When Mg2CdZnO4 in P3m1 is calculated with PBE, the electron effective mass m* is 0.23 m_e.
We ran MACE-MPA-0 (machine-learned potential) on ScGa₂AlO₆ in Cm and found that its mean atomic volume is 11.1 Å³ per atom.
When a 2D form of WMoS₃Se in Cm (layer count 2) is calculated with HSE06 (remark: doubtful), the ionization potential is 5.19 eV.
When a Fe dopant on a Mo site (Fe_{Mo}) (next to 6 S) in ordered MoS₁.₅Se₀.₅ in R3m (1 out of 8) is calculated with MACE-MPA-0 (machine-learned potential) (remark: doubtful: it includes the strain energy of another functional's geometry), the energy of substitution is 2.39 eV.
When the (112̄0) surface of CoAl₂ in P3̄m1 (6.9 Å thin film) is calculated with r2SCAN (remark: doubtful: it includes the strain energy of another functional's geometry), the surface energy γ is 1.62 J/m^2.
We ran HSE06@PBE on the (112̄0) surface of ordered In₀.₅Al₀.₅N in P3m1 (8.3 Å thin film) and found that its ionization potential is 6.12 eV.
We ran PBE on the (110) surface of InLiO in P4/mmm (4.3 Å thin film) and found that its mean nearest-neighbour (NN) spacing is 2.127 angstrom, its film thickness t from the outermost nuclear positions is 2.409 angstrom and its minimum atomic pair distance r_min is 2.061 angstrom.
We ran PBE on the (010) surface of CoCuSi₂ in Pmc2₁ (17.3 Å thin film) and found that its electron work function is 3.98 eV.
We ran PBEsol on a neutral vacant O site (Va_{O}) (site 7 of 10) in ordered Ta₁.₅Nb₀.₅O₅ in Pm (28 atoms per supercell, pure elements as reference) and found that its formation energy E_f is 5.98 eV.
When Sn2PbSeTe2 in P3m1 is calculated with PET-OMat-S (machine-learned potential), the mean atomic volume is 32.1 Å³ per atom.
When Hf₂TiSi₃O₁₂ in P2 is calculated with MACE-MPA-0 (machine-learned potential), the mean atomic volume is 16.0 Å³ per atom.
When ordered In₁.₂₅Ga₀.₇₅O₃ in P1 is calculated with PBE, the mean atomic volume is 11.6 Å³ per atom.
When Co₂TiSnO₆ in R3 is calculated with rigid-ion Morse (force field), the mean atomic volume is 11.0 Å³ per atom.
We ran PET-OMat-S (machine-learned potential) on AuCu₂ in P3̄m1 and found that its mean atomic volume is 14.2 Å³ per atom.
When MnFeNi₂ in I4̄m2 is calculated with SevenNet-l3i5 (machine-learned potential), the c44 is 111.0 GPa and the polycrystalline Poisson's ratio ν (Hill average) is 0.347.
When Bi substituting for Sb in AuSb2 in Pa-3 (1 in 16) is calculated with PBEsol, the energy of substitution is 0.12 eV.